PBE run on Bi₂O₃ in Fdd2, No. 43 (remark: doubtful) finished: mean distance to the nearest neighbour = 2.179 Å, lattice constant a = 11.10 Å, lattice constant b = 17.88 Å